Calculated properties

Compound & Space group & System & Functional & Remark & Result \\
\hline
nickel monosilicide & Pnma & Cu diffusion by exchange with a vacancy, replacing silicon, paired with a silicon vacancy, b the shortest and c the longest axis & optB86b-vdW on r²SCAN geometries & not checked against measurements & solute-vacancy binding energy (positive if they attract) -0.19 eV \\
Al$_3$Ni intermetallic & Pnma & interstitial Cl & r²SCAN + defect scattering theory & not checked against measurements; a host atom left its site as it relaxed & residual resistivity in the dilute limit (averaged over directions) 34.5 μΩ cm per at.%; residual resistivity in the dilute limit (along a) 37.1 μΩ cm per at.%; residual resistivity in the dilute limit (along b) 26.7 μΩ cm per at.%; residual resistivity in the dilute limit (along c) 39.6 μΩ cm per at.% \\
amorphous gallium-zinc oxide (1:1 Ga:Zn) & - & H atom (neighbours Zn at 1.68 Å (which has 3 O), Ga at 2.08 Å (4 O); nearest O at 2.41 and 2.53 Å; H at 1.52 Å) with the most spin in its sphere at an O vacancy holding two H (charge +1; as two H on metals; the missing O was bonded to 2 Ga and 1 Zn; nearest metals Ga at 2.0 Å, Zn at 2.0 Å, Ga at 2.4 Å, Zn at 3.1 Å and Ga at 3.2 Å) & DFT-r2SCAN & a learned potential made the glass; the structure isn't a minimum in HSE06; this form is never the stable one in HSE06 & net s spin on the atom (in its PAW sphere) 0.152 electrons \\
isolated system of one neutral sulfur atom and one neutral tellurium atom & - & lowest state found, a positive value means Te is the positive end of the dipole & scalar-relativistic r²SCAN & - & dipole moment (1.3 Å apart) -0.50 D; dipole moment (1.4 Å apart) -0.38 D; dipole moment (1.5 Å apart) -0.15 D; dipole moment (1.6 Å apart) 0.12 D; dipole moment (1.8 Å apart) 0.68 D; dipole moment (2 Å apart) 1.14 D \\
a-Al$_2$O$_3$ on a-InGaZn$_4$O$_7$ & - & O atom (bonded to 1 Al at 1.78 Å, 1 Ga at 1.84 Å and 1 Zn at 2.03 Å; 3.4 Å from the defect's centre; 1.2 Å into the amorphous InGaZn4O7 from the interface) at an O vacancy with added NH (charge 0; at the interface) in a stack & HSE06 ΔSCF & atoms' shifts narrowly missed their lab check; one small model of the interface; includes a wider rearrangement of the stack; atoms move off their sites & core-level O 1s binding-energy shift (relative to the same atom without the defect) -1.30 eV \\
amorphous In-Ga-Zn oxide (In:Ga:Zn = 5:1:3) & - & O atom (bonded to 1 In, 1 Ga and 1 Zn at 1.77 to 2.18 Å), defect-free, quenched sample 1 & HSE06 on r²SCAN geometries & such values missed their lab check; a learned potential made the glass & quadrupole coupling C_Q of ¹⁷O 4.36 MHz \\
cubic strontium titanium oxide & Pm$\bar{3}$m & substitutional Ge on the Ti site & DFT-r2SCAN & - & distance from the Ge atom to its nearest neighbour, O (charge 0) 1.91 Å; displacement of the Ge atom from the lattice site (charge 0) 0.00 Å \\
gas-phase reaction SbMe3 + H2O → SbMe2(OH) + CH4 & - & - & transition-state theory on PBE0-D3(BJ) & not checked against measurements; the barrier from the reactants' complex may be much higher & log10 of the rate per molecule in s⁻¹ under 100 Pa of the co-reactant (200 °C) -15.9; log10 of the rate per molecule in s⁻¹ under 100 Pa of the co-reactant (300 °C) -12.6; log10 of the rate per molecule in s⁻¹ under 100 Pa of the co-reactant (400 °C) -10.2 \\
gaseous MnMe(CO)3⁺ & - & sextet, cation of: tricarbonyl(methyl)manganese & B2GP-PLYP-D3(BJ)//ωB97X-D3(BJ) & a ground state's spin is unsure & electronic energy of the quartet relative to the sextet 0.40 eV \\
Pt(111) with 0.9 F per nm² on its terrace & - & etch step *PtF2 + *F → PtF3(g) (the Pt is an adatom, and takes F from the terrace), 1.07 nm² cell & transition-state theory on rev-vdW-DF2//r²SCAN+rVV10 & not checked against measurements; its electronic state is in doubt; the products lie above the transition state & log10 of the rate constant of crossing the barrier in s⁻¹ (25 °C) 2.5; log10 of the rate constant of crossing the barrier in s⁻¹ (250 °C) 6.9; log10 of the rate constant of crossing the barrier in s⁻¹ (600 °C) 9.2 \\
wurtzite GaN with Ca on 6.25% of the cation sites and compensating vacancies on 2.08% of the N sites & - & 0 GPa, Ga$_{45}$Ca$_3$N$_{47}$ quasirandom supercell, single configuration & r²SCAN+rVV10 & - & effective coordination number of Ga 3.9; mean bond length of Ga 1.943 Å; effective coordination number of Ca 3.6; mean bond length of Ca 2.251 Å; effective coordination number of N 3.8; mean bond length of N 1.947 Å \\
splitting of chemisorbed NbBr$_4$ into adsorbed NbBr$_3$ and a bromine adatom on Si-terminated NbSi$_2$(10$\bar{1}$2) & - & - & RPBE//rev-vdW-DF2 & - & activation barrier from the adsorbed reactant 0.12 eV \\
α-cristobalite SiO2(101) with 4.9 single silanols per nm², then modified (added HCl: 1.2 per nm²) & - & recoil ejection of Cl from the surface, kick along the outward normal to the Cl atom, which has no covalent bonds to the surface and is outermost, 1.63 nm² cell at 0 K, one trajectory after a recoil of 6.161 eV & r²SCAN molecular dynamics & - & greatest force pulling the Cl back 1.32 eV/Å; rise of the Cl at the greatest force 1.00 Å; angle of its flight from the normal (as the Cl comes clear) 5 degrees; kinetic energy of its lateral motion (as the Cl comes clear) 0.02 eV; kinetic energy of the slab (as the Cl comes clear) 0.12 eV; largest displacement in the slab (as the Cl comes clear) 0.57 Å \\
delta-Al$_3$Ni$_2$ & P$\bar{3}$m1 & - & DFT-PBEsol & not checked against measurements & product ρλ of resistivity and mean free path (constant mean free path, along a) 11.8 ×10⁻¹⁶ Ω m²; product ρλ of resistivity and mean free path (constant mean free path, along c) 18.7 ×10⁻¹⁶ Ω m²; product ρλ of resistivity and mean free path (constant mean free path, averaged over directions) 13.5 ×10⁻¹⁶ Ω m² \\
low-density a-InGaZnO$_4$ model with ρ = 5.24 g·cm⁻³ & - & Ga atom (with a share of the trapped electrons; neighbours O at 1.86, 1.87 and 1.91 Å; nearest metal In at 2.64 Å; 2.85 Å from the defect) at interstitial H (charge -1; as a hydroxyl; nearest metals Zn at 2.7 Å, In at 2.8 Å, Ga at 2.8 Å, In at 3.0 Å and Zn at 3.1 Å) & DFT-r2SCAN & not checked against measurements; a learned potential made the glass; metals trap two of the electrons, and in HSE06 such forms are almost never as stable as charge +1; includes a lasting rearrangement of the glass; without the cell's charged background, about 0.2 eV higher per unit of positive charge; with the core hole its sign may differ & initial-state Ga 1s binding-energy shift (relative to its element's mean in the defect-free film) -0.03 eV; initial-state Ga 1s binding-energy shift (relative to the same atom without the defect) 0.00 eV \\
bare β-Si3N4(0001) & - & O atom (bonded to 2 Si of the surface) of reacted O3 (split into O (on Si) and O2 (on N and Si)), coverage 0.67 per nm² & r²SCAN ΔSCF on r²SCAN+rVV10 geometries & not checked against measurements; the surface is metastable, as it has a lower form; other products may be lower & core-level O 1s binding-energy shift (relative to O bonded to O in gaseous O3) -4.48 eV; initial-state part of the O 1s shift (relative to O bonded to O in gaseous O3) -2.43 eV; final-state (screening) part of the O 1s shift (relative to O bonded to O in gaseous O3) -2.05 eV \\